First-principles data

formula & symmetry & method & E_form [eV per atom] \\
\hline
Ba₃GeS₅ & No. 62 & LAK & -1.87 \\
Bi2ZnB2O7 & Pba2 & HSE06+D3 & -1.86 \\